Computed values

Formula; Symmetry; Theory; Remark; Energy relative to the composition-weighted average of CuI and CuCl in their F-43m forms [meV atom⁻¹]
Cu2ICl; P-4m2; DFT (LDA); doubtful: the cell and its end members may not have kept one structure; 28.80